## Mn2Ge (space group P63/mmc), +4.5% shear strain between [0001] and [11-20]
LDA results
net moment: 1.56 μB per atom

## B2 MnPd, +2.4% biaxial strain in the (001) plane, other dimensions held
PBEsol results
remark: not the ground state
net moment: 2.21 μB per atom

## MnZn3Te4 (space group P-42m), -0.8% biaxial strain in the (110) plane
r2SCAN+rVV10 results
net moment: 0.00 μB per atom

## cesium potassium molybdenum bromide (Cs$_2$KMoBr$_6$) (space group Fm$\bar{3}$m, #225)
r2SCAN+D3(BJ)-ATM results
net moment: 0.30 μB per atom

## HfCo3 (space group Pm-3m), on the lattice of HfIr3
r2SCAN+SOC results
net moment: 0.75 μB per atom
expt.: unstrained HfCo3 (C15, Fd-3m): saturation moment per atom = 0.09 μB

## SnRuBa2O6 (space group P4/mmm, no. 123)
TASK results
remark: doubtful
net moment: 0.22 μB per atom

## copper chromium indium oxide (Cu$_2$CrInO$_4$) (space group C2/m, #12)
HSE06 results
remark: not the ground state
net moment: 0.00 μB per atom

## zirconium cobalt nickel silicide (ZrCoNiSi$_2$) (space group I$\bar{4}$m2, #119)
HISS results
net moment: 0.33 μB per atom

## Co-Ni-In compound Co$_2$NiIn$_3$ (space group P4/mmm, #123)
r²SCAN results
net moment: 0.33 μB per atom

## rhombohedral LaFeO$_3$ (space group R$\bar{3}$c, #167), +2.4% biaxial strain in the (0001) plane, other dimensions held
r²SCAN results
net moment: 1.00 μB per atom
expt.: unstrained LaFeO3 (orthorhombic perovskite, Pnma): saturation moment per atom = 0.0088 μB (single crystal, in a saturating field, weak ferromagnetic moment of canted antiferromagnet)

## L12 CrPd$_3$ (space group Pm$\bar{3}$m, #221)
PBEsol results
remark: not the ground state
net moment: 0.62 μB per atom

## InGeCrF$_6$ (space group P3, #143), +1.5% uniaxial strain along [11-20]
r2SCAN+rVV10 results
remark: doubtful
net moment: 0.33 μB per atom

## Hf-Cr-Mn compound Hf$_2$CrMn$_3$ (space group R$\bar{3}$m, #166)
LDA results
remark: doubtful
net moment: 0.40 μB per atom

## Cr-Mo-Au compound CrMoAu$_{10}$ (space group C2/m, #12)
LDA results
remark: doubtful
net moment: 0.28 μB per atom

## Nb-Mn-Ru-Ir compound NbMnRuIr (space group F$\bar{4}$3m, #216)
HSE06 results
net moment: 1.24 μB per atom

## Sr$_2$Li$_2$CoO$_2$S$_2$ (space group I4/mmm, #139), -0.75% uniaxial strain along [001]
HSE06 results
net moment: 0.30 μB per atom

## Co-Mn compound CoMn (space group Pm$\bar{3}$m, #221)
LDA results
net moment: 1.99 μB per atom

## ScTiZn4Al2 (space group P4/mmm)
r2SCAN+rVV10 results
net moment: 0.12 μB per atom

## Co-Pd compound Co$_5$Pd (space group P$\bar{3}$m1, #164), at 5 GPa
PBEsol+SOC results
net moment: 1.44 μB per atom

## CaInFeF6 (space group P312)
r2SCANh results
net moment: 0.56 μB per atom

## WVS3Se (space group P3m1), +1.5% biaxial strain parallel to (0001), zero out-of-plane strain
PBEsol+SOC results
net moment: 0.12 μB per atom

## Ni-Au-Cu compound NiAuCu$_2$ (space group R3m, #160)
HISS results
net moment: 0.27 μB per atom

## anti-ThCr2Si2-type Gd$_2$BiO$_2$, +1% biaxial strain in the (001) plane
SCAN+rVV10 results
net moment: 2.80 μB per atom

## Fe-Pt compound FePt$_5$ (space group Cmmm, #65)
BLYP+SOC results
net moment: 0.73 μB per atom